Compound  Case  Method  Remark  Result
Ni(iPr-amd) adsorbed on Al-terminated NiAl(100)  iPr-amd: N,N'-diisopropylacetamidinate  rev-vdW-DF2  this method missed its lab check  formation energy (against Ni(s), CH4(g), NH3(g) and H2(g)) 4.05 eV
clean wurtzite ZnO(101̄0) slab  ordered monolayer of the amine C12H27N (R-NH2 → RNH2*, R = dodecyl), 4.47 molecules per nm², 3 per cell  rev-vdW-DF2  -  number of gauche bonds in the tails 0 per cell; mean number of bonds to the surface 1 per molecule; mean bond length from the molecule's N to the surface's Zn 2.11 Å
initially bare Si(111), with adatoms and rest atoms (2×2), after adsorbing 2.6 I per nm²  removal of one surface atom as SiI(g), 1.53 nm² cell  HSE06//r²SCAN+rVV10  not checked against measurements; a rebuilt layer, which a real surface needn't reach; an upper bound  removal energy (at the easiest site found, with any ligands taken from the surface) 4.50 eV
tetragonal perovskite BaTiO₃  Ag atom occupying a Ba lattice site (Ag_Ba)  r²SCAN with HSE06 band edges  the perfect host is probably unstable at 0 K; a further charge may be stable; this method missed its lab check  highest stable charge 1 e; lowest stable charge -1 e